## Cd₂PI (space group P3m1), (112̄0) face, t_film = 8.7 Å
PBE+D3(BJ) results
conduction band minimum below the vacuum level: 3.91 eV

## WSSe (space group P-3m1), sheet, 4 layers
PBE+D3(BJ) results
conduction band minimum below the vacuum level: 3.59 eV